Relaxed structures from a DFT study of a C vacancy near the interface of SiO2 on 4H-SiC(1-100)

They can include metastable forms and reference structures, such as a clean host or a free molecule. Learned potentials proposed many of the starting structures, and made any amorphous part.

A periodic cell (C159H8O138Si224, charge -2), relaxed in HSE06:
529
Lattice="12.3112 10.0772 0 -12.3112 10.0772 0 -0.1149 0.7693 25.09" pbc="T T T"
Si -4.683 5.176 0.206
Si 4.532 5.28 0.2
C -4.544 7.082 0.217
C 7.77 7.075 0.214
C -7.697 7.204 0.176
C 4.613 7.197 0.169
H -9.259 10.048 0.216
H 3.042 10.033 0.184
Si -4.684 15.245 0.211
Si 4.532 15.368 0.193
Si 1.485 5.296 0.341
C 1.494 7.188 0.257
Si 1.485 15.382 0.336
C 1.5 17.271 0.26
Si -1.558 5.152 0.377
C -1.567 7.045 0.386
Si -1.56 15.228 0.378
C -1.561 17.121 0.383
C -3.157 4.55 1.145
Si -6.141 7.782 1.085
Si 3.063 7.767 1.149
Si 6.172 7.774 1.073
Si 3.032 12.872 1.136
C -3.156 14.623 1.149
C -6.233 14.659 1.075
C 6.078 14.663 1.064
Si -3.119 2.705 1.245
Si 0 2.654 1.2
Si 3.037 2.791 1.17
C -0.007 4.541 1.193
C 3.04 4.686 1.207
Si -9.246 7.776 1.16
Si -3.096 7.765 1.224
Si -0.028 7.766 1.203
Si 9.222 7.762 1.216
C -9.257 9.641 1.236
C -0.075 9.645 1.213
C 3.049 9.637 1.208
C -6.143 9.663 1.203
C -3.122 9.661 1.217
C 6.176 9.66 1.175
C 9.201 9.659 1.2
Si -0.014 12.733 1.175
Si -6.217 12.774 1.195
Si 6.102 12.776 1.152
C -0.005 14.62 1.189
C 3.04 14.765 1.199
Si -0.022 17.846 1.207
C -0.063 19.724 1.226
Si -3.135 12.779 1.272
Si 4.598 10.288 2.034
C 1.535 12.172 2.036
C 4.555 12.187 2.01
C -1.564 2.087 2.086
C 1.543 2.097 2.08
Si -10.798 10.282 2.087
Si -7.714 10.292 2.079
Si -4.65 10.277 2.138
Si -1.585 10.27 2.121
Si 1.505 10.28 2.054
Si 7.672 10.276 2.104
Si 10.731 10.27 2.119
C -7.757 12.19 2.066
C -4.685 12.172 2.125
C -1.562 12.164 2.086
C 7.638 12.171 2.075
Si -6.198 5.227 2.892
Si -3.131 5.221 2.933
Si 6.114 5.223 2.901
C -6.16 7.125 2.875
C 3.057 7.147 2.931
C 6.156 7.125 2.865
Si -3.127 15.293 2.934
C 3.062 17.225 2.939
Si -0.025 5.205 2.966
Si 3.05 5.257 2.974
C -3.106 7.116 2.967
C -0.026 7.107 2.953
Si -0.021 15.286 2.965
Si 3.051 15.339 2.966
C -3.095 17.191 2.959
C -0.015 17.187 2.959
Si -1.567 2.71 3.847
C -4.667 4.599 3.81
C -1.585 4.597 3.823
C 4.589 4.612 3.823
Si -4.65 7.747 3.84
Si 7.674 7.748 3.82
Si -7.703 7.767 3.815
Si 1.512 7.76 3.832
Si 4.608 7.761 3.796
C 1.504 9.646 3.824
C -7.712 9.652 3.849
C 4.6 9.65 3.807
Si -1.564 12.787 3.847
Si 1.519 12.79 3.823
Si 4.574 12.794 3.805
Si 7.654 12.789 3.837
C -4.659 14.68 3.812
C -1.575 14.675 3.822
C 1.519 14.679 3.849
C 4.589 14.684 3.815
Si 1.536 2.715 3.884
C 1.51 4.606 3.851
Si -1.563 7.738 3.851
C -10.798 9.647 3.857
C -4.649 9.635 3.885
C -1.571 9.626 3.868
C 7.673 9.635 3.851
C 10.741 9.626 3.867
Si -7.738 12.797 3.883
Si -4.677 12.791 3.902
Si -1.556 17.815 3.85
Si 1.523 17.837 3.851
Si -0.026 0.191 4.743
C -0.037 2.087 4.718
Si -0.027 10.267 4.731
Si 3.052 10.267 4.702
Si 6.128 10.271 4.712
Si 9.207 10.265 4.743
C -3.096 12.162 4.725
C -0.021 12.164 4.712
C 3.049 12.162 4.699
C 6.114 12.163 4.69
C 9.198 12.161 4.718
Si -9.251 10.281 4.767
Si -6.194 10.283 4.778
Si -3.104 10.265 4.755
C -9.246 12.175 4.803
C -6.217 12.176 4.799
Si -4.655 5.23 5.596
Si -1.58 5.23 5.604
Si 4.59 5.245 5.599
Si 1.495 5.254 5.616
C -7.711 7.124 5.591
C -4.646 7.115 5.604
C -1.569 7.118 5.614
C 1.496 7.147 5.602
C 4.601 7.144 5.573
C 7.688 7.145 5.584
Si -4.637 15.332 5.585
Si -1.566 15.308 5.603
Si 1.511 15.307 5.626
Si 4.59 15.31 5.596
C -1.556 17.196 5.614
C 1.518 17.195 5.621
C -6.153 14.748 6.437
Si -0.063 2.711 6.487
C -3.113 4.593 6.482
C -0.055 4.604 6.491
C 3.018 4.674 6.468
Si -3.105 7.744 6.498
Si -0.036 7.749 6.503
Si 3.054 7.745 6.481
Si 6.142 7.749 6.471
Si -9.247 7.751 6.508
Si -6.181 7.754 6.499
C -9.265 9.623 6.517
C -6.177 9.624 6.519
C -3.089 9.627 6.512
C -0.029 9.636 6.499
C 3.047 9.637 6.475
C 6.134 9.639 6.476
C 9.215 9.637 6.506
Si -3.07 12.787 6.495
Si -0.02 12.785 6.487
Si 3.047 12.781 6.473
Si 6.121 12.78 6.461
Si 9.197 12.783 6.494
C -3.091 14.68 6.474
C -0.035 14.672 6.498
C 3.056 14.667 6.497
C 6.119 14.663 6.467
Si -3.096 17.828 6.491
Si -0.026 17.82 6.51
C -0.036 19.703 6.505
Si 3.024 2.776 6.635
Si -6.165 12.856 6.627
Si 4.59 10.257 7.35
C -4.559 12.151 7.346
C 4.589 12.151 7.323
C -1.591 2.089 7.392
C 1.412 2.074 7.353
Si -10.808 10.269 7.383
Si -4.634 10.271 7.378
Si -1.556 10.269 7.397
Si 1.509 10.262 7.373
Si 7.671 10.264 7.369
Si 10.75 10.269 7.397
C -1.53 12.166 7.394
C 1.508 12.155 7.355
C 7.655 12.155 7.35
Si -7.721 10.276 7.47
C 6.154 7.133 8.234
Si -6.204 15.305 8.215
Si 6.124 15.288 8.238
Si -3.101 5.221 8.262
Si -0.046 5.218 8.275
Si 3.07 5.222 8.264
C -6.165 7.09 8.255
C -3.098 7.109 8.268
C -0.04 7.115 8.282
C 3.054 7.132 8.261
Si -3.106 15.299 8.254
Si -0.052 15.295 8.282
Si 3.051 15.286 8.286
C -3.098 17.196 8.262
C -0.039 17.183 8.288
C 3.059 17.167 8.281
Si -7.717 12.586 8.457
Si 1.496 2.668 9.109
C -4.653 4.581 9.095
C 1.489 4.575 9.125
C 4.607 4.578 9.08
Si -4.635 7.736 9.149
Si 1.514 7.738 9.141
Si 4.623 7.722 9.124
Si 7.675 7.746 9.139
C -4.622 9.609 9.139
C 4.597 9.613 9.111
C 7.684 9.633 9.138
Si -4.659 12.758 9.098
Si 1.486 12.764 9.124
Si 4.593 12.77 9.076
Si 7.664 12.775 9.119
C 1.486 14.65 9.148
C -4.657 14.662 9.067
Si -1.56 2.705 9.178
C -1.585 4.597 9.205
Si -7.689 7.682 9.168
Si -1.58 7.741 9.178
C -7.715 9.507 9.181
C -10.818 9.603 9.153
C -1.551 9.63 9.172
C 1.499 9.627 9.15
C 10.755 9.63 9.172
Si -1.559 12.783 9.18
C -1.584 14.675 9.206
C 4.608 14.653 9.17
Si -1.581 17.818 9.178
Si 1.513 17.807 9.152
C -9.231 12.074 9.788
C -6.231 12.101 9.827
C 3.052 12.111 9.904
Si -9.244 10.21 9.988
Si -6.19 10.248 9.968
Si 3.061 10.214 9.996
Si -3.098 10.267 10.033
Si 6.129 10.253 9.98
Si 9.219 10.268 10.037
C -3.107 12.147 10.006
C 6.109 12.135 9.95
C 9.194 12.149 10.015
C -0.025 2.086 10.093
Si -0.024 10.262 10.078
C -0.012 12.165 10.104
Si -0.019 20.338 10.075
Si -4.66 5.22 10.839
Si -4.67 15.294 10.802
Si 1.487 5.214 10.881
Si 4.642 5.171 10.869
C -4.628 7.115 10.935
C 1.516 7.112 10.914
C 4.667 7.092 10.901
C 7.682 7.122 10.919
Si 1.477 15.296 10.912
C 1.516 17.183 10.93
Si -1.592 5.244 11.008
C -7.643 7.062 10.951
C -1.6 7.139 10.986
Si -1.604 15.322 11.009
Si 4.648 15.268 10.986
C -1.601 17.216 10.986
Si -9.238 12.742 11.474
Si -6.267 12.726 11.563
Si 3.031 12.756 11.599
C 3.041 4.561 11.68
Si 3.116 7.67 11.743
C -6.169 9.651 11.744
C 6.138 9.662 11.744
Si 6.072 12.733 11.7
C 3.026 14.639 11.739
C -3.189 4.55 11.777
Si -0.027 7.744 11.794
Si -6.137 7.787 11.824
Si 6.169 7.781 11.803
C -9.238 9.54 11.786
C 3.075 9.549 11.777
C -3.089 9.684 11.825
C 9.223 9.684 11.827
Si 9.216 12.75 11.783
Si -3.113 12.751 11.765
C -6.117 14.601 11.78
C -3.202 14.63 11.759
C 6.212 14.601 11.85
Si -0.031 17.826 11.8
Si 3.111 17.752 11.77
Si -0.001 2.736 11.89
C -0.043 4.634 11.907
Si -3.136 7.81 11.861
C -0.02 9.611 11.876
Si -0.02 12.814 11.915
C -0.054 14.71 11.922
Si -3.141 17.883 11.855
C -0.02 19.688 11.876
C -7.788 12.15 12.508
C 1.64 2.04 12.577
Si -7.715 10.269 12.608
Si -4.674 10.325 12.634
Si 4.592 10.259 12.629
Si 7.648 10.317 12.649
C 1.611 12.108 12.643
C -4.737 12.187 12.564
C 4.515 12.15 12.577
C 7.608 12.182 12.624
C -1.565 2.076 12.7
Si -10.732 10.215 12.658
Si 1.571 10.203 12.669
C -1.586 12.153 12.701
Si -1.554 10.282 12.775
Si 10.766 10.282 12.777
O -3.614 4.926 13.134
O -3.651 15.001 13.106
O 3.283 6.899 13.196
O 3.261 16.978 13.23
O -0.067 7.083 13.297
O -0.078 17.164 13.303
Si 3 5.302 13.379
O 6.379 7.495 13.438
Si -5.201 14.492 13.441
Si 2.975 15.389 13.436
O -5.918 7.495 13.46
O -3.333 7.563 13.498
Si 7.158 14.502 13.502
O -3.344 17.632 13.49
Si 0.099 5.486 13.587
Si 0.073 15.57 13.602
H -1.631 2.467 13.723
H -1.655 12.543 13.725
O -5.044 12.887 13.804
O 2.14 2.515 13.856
O 2.122 12.576 13.927
O 7.319 12.893 13.865
H -7.677 9.85 14.026
H 4.631 9.811 14.036
Si -8.534 12.84 14.03
O 1.583 5.223 14.148
Si 3.759 12.837 14.104
O -10.599 9.726 14.207
O -4.692 9.733 14.163
O 1.736 9.704 14.206
O 7.604 9.715 14.167
O 1.551 15.296 14.184
O 4.014 4.384 14.263
Si -4.648 8.109 14.313
Si 7.649 8.088 14.305
O 3.989 14.461 14.316
O -1.482 9.829 14.357
O 10.812 9.83 14.361
O -5.676 5.097 14.841
O -0.892 5.081 14.803
O -5.704 15.176 14.788
O -0.925 15.169 14.811
O -8.13 12.164 15.424
O 4.194 12.153 15.477
Si 1.773 8.993 15.647
Si 1.756 19.082 15.641
O 2.801 7.734 15.737
O 2.78 17.817 15.739
O -4.644 7.84 15.913
O 7.649 7.827 15.905
Si -1.113 9.419 15.879
Si -1.131 19.492 15.882
O 0.247 8.53 15.958
O 0.232 18.61 15.956
Si -6.197 15.222 16.314
Si -0.958 4.677 16.362
O -7.243 6.401 16.442
O 5.094 6.403 16.442
Si -0.959 14.762 16.371
Si 6.106 15.233 16.357
O -1.277 3.092 16.453
O -1.277 13.177 16.46
O -2.34 8.691 16.61
O -2.358 18.754 16.606
O -10.025 10.094 16.732
O 2.303 10.09 16.732
Si -8.326 7.525 16.812
Si 4.002 7.516 16.813
O -0.782 10.701 16.789
O 11.504 10.692 16.803
Si -8.114 12.912 16.852
Si 4.209 12.908 16.904
O -6.827 13.859 16.911
O 5.494 13.858 16.949
O 2.955 3.845 17.088
O -2.18 5.436 17.083
O -7.68 9.019 17.06
O 4.641 9.014 17.074
O 2.969 13.922 17.113
O 0.469 15.001 17.138
O -2.155 15.526 17.123
O 0.455 4.918 17.156
O -4.89 5.279 17.239
Si -3.795 8.359 17.225
Si 8.495 8.35 17.218
O -4.855 15.311 17.164
Si -0.609 2.031 17.47
Si -0.602 12.112 17.469
O 0.939 2.414 17.723
Si 3.611 10.14 17.695
Si -8.707 10.151 17.68
O 0.944 12.5 17.725
Si 1.543 3.914 17.844
Si 1.545 14 17.845
O -8.112 11.645 17.87
O 4.204 11.635 17.913
Si -3.514 5.532 17.989
O -4.521 9.637 17.97
O 7.78 9.635 17.965
Si -3.524 15.599 17.979
O 3.277 7.101 18.209
O 3.272 17.193 18.214
O -3.627 7.14 18.319
O -3.672 17.204 18.309
O -1.273 2.147 18.931
O -1.268 12.217 18.929
O -3.447 4.369 19.137
O -3.474 14.444 19.135
O -9.093 9.614 19.162
O 3.212 9.595 19.169
O 1.824 4.316 19.384
O 1.815 14.413 19.382
Si -8.968 8.04 19.544
Si 3.347 8.019 19.542
Si -4.296 10.206 19.505
Si 8.01 10.206 19.5
O -2.726 9.798 19.648
O 9.578 9.794 19.644
O -4.431 11.867 19.79
O 7.881 11.869 19.783
O 4.818 7.771 20.149
O -7.502 7.788 20.162
Si -3.772 13.339 20.312
Si 8.545 13.34 20.31
O -0.607 8.186 20.373
O 2.08 17.735 20.449
O -0.616 18.264 20.371
Si -1.037 2.182 20.531
O 2.088 7.636 20.451
O -5.306 9.322 20.472
O 7 9.322 20.469
Si -1.035 12.261 20.53
Si -1.639 9.393 20.768
Si -1.647 19.47 20.766
Si 1.217 4.346 20.882
Si 1.209 14.437 20.879
O 0.188 3.106 21.017
O 0.187 13.192 21.014
O -2.415 2.816 21.085
O 0.417 5.756 21.051
Si 0.628 7.364 21.076
Si -6.212 8.084 21.083
Si 6.101 8.076 21.076
O -0.788 10.748 21.06
O 11.518 10.744 21.056
O -2.413 12.899 21.078
O 0.413 15.846 21.055
Si 0.624 17.455 21.077
O -5.394 6.691 21.262
O 6.927 6.689 21.262
O -4.534 14.273 21.439
O 7.777 14.279 21.43
O 2.428 4.146 21.973
O -2.626 8.985 21.97
O 9.678 8.984 21.969
O 2.43 14.241 21.959
Si -4.518 5.662 22.175
Si -4.516 15.735 22.18
O -3.081 6.444 22.356
O -3.077 16.515 22.359
O -6.829 8.377 22.539
O 5.471 8.36 22.528
O 0.65 7.902 22.584
O 0.646 17.996 22.584
Si -2.938 7.9 23.091
O -9.369 8.991 23.146
O 2.936 9.001 23.149
Si -2.936 17.973 23.091
Si 2.741 4.509 23.527
Si 2.741 14.605 23.509
Si -7.833 8.95 23.645
Si 4.476 8.943 23.637
O -4.993 5.479 23.726
Si 1.407 8.802 23.672
O -11.542 10.314 23.713
O 0.745 10.303 23.703
O -4.993 15.553 23.73
Si 1.415 18.884 23.674
O 4.09 5.422 23.777
O -7.341 10.51 23.778
O 4.984 10.501 23.754
O 4.09 15.515 23.769
O 1.458 5.425 23.931
O -4.31 8.244 23.93
O 8.002 8.238 23.928
O -4.674 10.986 23.904
O -1.833 10.96 23.93
O 7.66 10.986 23.885
O 10.508 10.961 23.927
O 1.458 15.517 23.923
H -1.625 5.513 24.054
O -1.664 8.118 24.07
H -1.625 15.586 24.055
O -1.661 18.195 24.067
Si -0.316 1.048 24.606
O 2.863 3.271 24.607
Si -0.34 11.12 24.593
Si -6.144 11.207 24.609
Si 6.184 11.201 24.578
Si -3.254 11.293 24.649
Si 9.081 11.294 24.632
O 2.859 13.357 24.576
O -0.072 2.662 24.807
O -0.095 12.736 24.784
O -6.358 12.812 24.802
O 5.966 12.809 24.762
O 9.087 12.914 24.833
O -3.253 12.911 24.86
